## Ga2NaKCl8 (space group R-3)
r2SCAN+rVV10 results
splitting of the top two valence bands: 0.00 eV